First-principles data

crystal; case; functional; remark; result
two-atom system of uncharged Ne and Zn in free space; lowest electronic state found, relative to the separate atoms; scalar-relativistic LDA; not checked against measurements; "interaction energy (0.15 Å apart) 10095.4 eV; interaction energy (0.2 Å apart) 5755.9 eV; interaction energy (0.25 Å apart) 3653.0 eV; interaction energy (0.3 Å apart) 2432.6 eV; interaction energy (0.35 Å apart) 1634.6 eV; interaction energy (0.4 Å apart) 1128.9 eV"
an isolated pair of neutral H and Nb atoms; lowest electronic state found, relative to the separate atoms; scalar-relativistic r²SCAN; not checked against measurements; "interaction energy (1.2 Å apart) 1.148 eV; interaction energy (1.3 Å apart) -0.479 eV; interaction energy (1.4 Å apart) -1.524 eV"
two-atom system of uncharged Be and As in free space; lowest electronic state found, relative to the separate atoms; scalar-relativistic MP2; not checked against measurements; "interaction energy (1.4 Å apart) 5.220 eV; interaction energy (1.5 Å apart) 2.729 eV; interaction energy (1.6 Å apart) 1.096 eV; interaction energy (1.8 Å apart) -0.365 eV; interaction energy (2 Å apart) -0.945 eV"
two-atom system of uncharged Mn and Cs in free space; lowest electronic state found, relative to the separate atoms; scalar-relativistic MP2; "not checked against measurements; far from CCSD(T), as second order isn't enough"; interaction energy (1.5 Å apart) 20.26 eV
two-atom system of uncharged Se and Hg in free space; lowest electronic state found, relative to the separate atoms; scalar-relativistic r²SCAN; not checked against measurements; "interaction energy (1.4 Å apart) 36.03 eV; interaction energy (1.5 Å apart) 22.72 eV; interaction energy (1.6 Å apart) 14.06 eV; interaction energy (1.8 Å apart) 4.779 eV; interaction energy (2 Å apart) 1.065 eV; interaction energy (2.2 Å apart) -0.172 eV"
two-atom system of uncharged Al and Bi in free space; lowest electronic state found, relative to the separate atoms; scalar-relativistic PBE0; "not checked against measurements; lacks spin-orbit coupling, which matters here"; "interaction energy (1 Å apart) 136.6 eV; interaction energy (1.1 Å apart) 88.48 eV; interaction energy (1.2 Å apart) 58.46 eV; interaction energy (1.3 Å apart) 39.12 eV; interaction energy (1.4 Å apart) 26.25 eV; interaction energy (1.5 Å apart) 17.48 eV"
two-atom system of uncharged N and Lu in free space; lowest electronic state found, relative to the separate atoms; scalar-relativistic ωB97M-V; not checked against measurements; "interaction energy (0.5 Å apart) 742.4 eV; interaction energy (0.6 Å apart) 409.5 eV; interaction energy (0.7 Å apart) 230.1 eV; interaction energy (0.8 Å apart) 129.2 eV; interaction energy (0.9 Å apart) 72.59 eV; interaction energy (1 Å apart) 40.73 eV"
two-atom system of uncharged Mg and Te in free space; lowest electronic state found, relative to the separate atoms; scalar-relativistic CCSD(T); not checked against measurements; "interaction energy (0.2 Å apart) 11012.3 eV; interaction energy (0.25 Å apart) 6792.6 eV; interaction energy (0.3 Å apart) 4519.9 eV; interaction energy (0.35 Å apart) 3154.2 eV; interaction energy (0.45 Å apart) 1614.4 eV; interaction energy (0.5 Å apart) 1194.2 eV"
an isolated pair of neutral B and Sn atoms; lowest electronic state found, relative to the separate atoms; scalar-relativistic Hartree-Fock; not checked against measurements; "interaction energy (0.4 Å apart) 997.3 eV; interaction energy (0.45 Å apart) 740.6 eV; interaction energy (0.5 Å apart) 560.7 eV; interaction energy (0.6 Å apart) 323.9 eV; interaction energy (0.7 Å apart) 191.0 eV; interaction energy (0.8 Å apart) 117.1 eV"
two-atom system of uncharged Rb and Y in free space; lowest electronic state found, relative to the separate atoms; scalar-relativistic r²SCAN; not checked against measurements; "interaction energy (0.7 Å apart) 718.7 eV; interaction energy (0.8 Å apart) 456.3 eV; interaction energy (0.9 Å apart) 301.7 eV; interaction energy (1 Å apart) 203.3 eV; interaction energy (1.1 Å apart) 139.6 eV; interaction energy (1.2 Å apart) 96.71 eV"
two-atom system of uncharged Be and Se in free space; lowest electronic state found, relative to the separate atoms; scalar-relativistic ωB97M-V; not checked against measurements; "interaction energy (0.35 Å apart) 813.6 eV; interaction energy (0.4 Å apart) 594.3 eV; interaction energy (0.45 Å apart) 435.4 eV; interaction energy (0.5 Å apart) 320.4 eV; interaction energy (0.6 Å apart) 180.2 eV; interaction energy (0.7 Å apart) 107.9 eV"
two-atom system of uncharged Li and Ca in free space; lowest electronic state found, relative to the separate atoms; scalar-relativistic MP2; not checked against measurements; "interaction energy (0.7 Å apart) 80.75 eV; interaction energy (0.8 Å apart) 55.70 eV; interaction energy (0.9 Å apart) 38.37 eV; interaction energy (1 Å apart) 26.44 eV; interaction energy (1.1 Å apart) 18.46 eV; interaction energy (1.2 Å apart) 13.21 eV"
two-atom system of uncharged C and Sb in free space; lowest electronic state found, relative to the separate atoms; scalar-relativistic ωB97M-V; not checked against measurements; interaction energy (1.8 Å apart) -3.049 eV
two-atom system of uncharged Ru and Lu in free space; lowest electronic state found, relative to the separate atoms; scalar-relativistic LDA; not checked against measurements; "interaction energy (0.8 Å apart) 590.7 eV; interaction energy (0.9 Å apart) 343.0 eV; interaction energy (1 Å apart) 200.6 eV; interaction energy (1.1 Å apart) 117.9 eV; interaction energy (1.2 Å apart) 68.56 eV; interaction energy (1.3 Å apart) 38.56 eV"
two-atom system of uncharged Ti and Br in free space; lowest electronic state found, relative to the separate atoms; scalar-relativistic r²SCAN; "not checked against measurements; r2SCAN's free Ti atom has a configuration that isn't the lowest in CCSD(T)"; "interaction energy (0.9 Å apart) 187.5 eV; interaction energy (1 Å apart) 120.1 eV; interaction energy (1.1 Å apart) 77.96 eV; interaction energy (1.2 Å apart) 51.35 eV; interaction energy (1.3 Å apart) 33.38 eV; interaction energy (1.4 Å apart) 20.97 eV"
two-atom system of uncharged Ni and Kr in free space; lowest electronic state found, relative to the separate atoms; scalar-relativistic LDA; not checked against measurements; "interaction energy (0.6 Å apart) 897.1 eV; interaction energy (0.7 Å apart) 523.7 eV; interaction energy (0.8 Å apart) 295.2 eV; interaction energy (0.9 Å apart) 170.0 eV; interaction energy (1 Å apart) 101.4 eV; interaction energy (1.1 Å apart) 61.99 eV"
two-atom system of uncharged He and Os in free space; lowest electronic state found, relative to the separate atoms; scalar-relativistic r²SCAN; "not checked against measurements; lacks spin-orbit coupling, which matters here"; "interaction energy (2 Å apart) 0.538 eV; interaction energy (2.2 Å apart) 0.311 eV; interaction energy (2.4 Å apart) 0.182 eV; interaction energy (2.6 Å apart) 0.106 eV; interaction energy (2.8 Å apart) 0.061 eV; interaction energy (3 Å apart) 0.035 eV"
two-atom system of uncharged Rh and Ir in free space; lowest electronic state found, relative to the separate atoms; scalar-relativistic LDA; not checked against measurements; "interaction energy (0.4 Å apart) 7783.5 eV; interaction energy (0.45 Å apart) 5390.0 eV; interaction energy (0.5 Å apart) 3821.7 eV; interaction energy (0.6 Å apart) 2071.8 eV; interaction energy (0.7 Å apart) 1185.8 eV; interaction energy (0.8 Å apart) 687.3 eV"
two-atom system of uncharged Zn and Hg in free space; lowest electronic state found, relative to the separate atoms; scalar-relativistic r²SCAN; not checked against measurements; "interaction energy (0.35 Å apart) 8358.7 eV; interaction energy (0.4 Å apart) 5718.9 eV; interaction energy (0.45 Å apart) 4042.0 eV; interaction energy (0.5 Å apart) 2905.5 eV; interaction energy (0.6 Å apart) 1528.9 eV; interaction energy (0.7 Å apart) 850.7 eV"
two-atom system of uncharged N and Bi in free space; lowest electronic state found, relative to the separate atoms; scalar-relativistic MP2; "not checked against measurements; lacks spin-orbit coupling, which matters here"; "interaction energy (0.8 Å apart) 194.2 eV; interaction energy (0.9 Å apart) 122.1 eV; interaction energy (1 Å apart) 77.45 eV; interaction energy (1.1 Å apart) 47.80 eV; interaction energy (1.2 Å apart) 28.20 eV; interaction energy (1.3 Å apart) 15.43 eV"
two-atom system of uncharged Cl and Kr in free space; lowest electronic state found, relative to the separate atoms; scalar-relativistic PBE0; not checked against measurements; "interaction energy (1.1 Å apart) 83.03 eV; interaction energy (1.2 Å apart) 55.17 eV; interaction energy (1.3 Å apart) 37.11 eV; interaction energy (1.4 Å apart) 25.54 eV; interaction energy (1.5 Å apart) 18.17 eV; interaction energy (1.6 Å apart) 12.70 eV"
two-atom system of uncharged H and He in free space; lowest electronic state found, relative to the separate atoms; scalar-relativistic LDA; not checked against measurements; "interaction energy (0.05 Å apart) 469.8 eV; interaction energy (0.07 Å apart) 307.8 eV; interaction energy (0.1 Å apart) 188.9 eV; interaction energy (0.125 Å apart) 135.3 eV; interaction energy (0.15 Å apart) 101.0 eV; interaction energy (0.2 Å apart) 60.90 eV"
two-atom system of uncharged Ca and Cr in free space; lowest electronic state found, relative to the separate atoms; scalar-relativistic Hartree-Fock; not checked against measurements; "interaction energy (1.1 Å apart) 53.92 eV; interaction energy (1.2 Å apart) 37.66 eV; interaction energy (1.3 Å apart) 26.67 eV; interaction energy (1.4 Å apart) 19.32 eV; interaction energy (1.5 Å apart) 14.26 eV; interaction energy (1.6 Å apart) 10.59 eV"
two-atom system of uncharged Ru and W in free space; lowest electronic state found, relative to the separate atoms; scalar-relativistic MP2; "not checked against measurements; lacks spin-orbit coupling, which matters here; less sure, as one determinant describes the pair poorly"; interaction energy (1.1 Å apart) 127.1 eV